Compound; Case; Theory; Remark; Result
clean W(110); "reaction C2H5S* → C2H5* + S* at a full inhibitor layer of diethyl disulfide (bound by Et2S2 → 2 C2H5S*; 2.7 per nm²), 1.48 nm² cell"; transition-state theory on optB88-vdW//r2SCAN+rVV10; "r2SCAN+rVV10 missed its lab check on layers' densities and losses; the products may lie far above their lowest places; with estimated vibrations"; log10 of the reverse rate constant in s⁻¹ (250 °C) 3.3
clean Cu(100); "reaction MoCl5 → MoCl5* (between the inhibitors) at a full inhibitor layer of butanethiol (bound by BuSH → C4H9S* + ½ H2; 5.9 per nm²), less one molecule per cell,, 1.01 nm² cell, gas at 10 Pa"; transition-state theory on optB88-vdW//r2SCAN+rVV10; "not checked against measurements; from a constrained structure, not a true saddle; the inhibitors move aside, over an unknown barrier; the reference layer relaxed to a lower form; the top may be a constrained point on the way into the layer; with estimated vibrations"; log10 of the reverse rate constant in s⁻¹ (400 °C) 7.0
clean (100) surface of TiN; "reaction [CHO2]* + Mo(CO)6 → [CHO2]Mo(CO)5* + CO at a full inhibitor layer of HCOOH (bound by HCOOH → CHO2* + ½ H2; 5.6 per nm²), less one molecule per cell,, 1.78 nm² cell, gas at 10 Pa"; transition-state theory on rev-vdW-DF2//r2SCAN+rVV10; "not checked against measurements; from a constrained structure, not a true saddle; with estimated vibrations"; "log10 of the reverse rate constant in s⁻¹ (250 °C) 8.4; log10 of the reaction probability per collision (250 °C) -15.2"
clean Ru(0001); "reaction RuO4 → RuO3* + O* at a full inhibitor layer of butanethiol (bound by BuSH → C4H9S* + ½ H2; 5.7 per nm²), 1.57 nm² cell, gas at 10 Pa"; transition-state theory on r2SCAN+rVV10; "not checked against measurements; each molecule is taken to wait as the bound ion; from a constrained structure, not a true saddle; the inhibitors move aside, over an unknown barrier; the rate leaves out the wait in a deeper state, so may be far too fast; the top may be a constrained point on the way into the layer; with estimated vibrations"; "log10 of the reverse rate constant in s⁻¹ (250 °C) -20.6; log10 of the reaction probability per collision (250 °C) -6.4"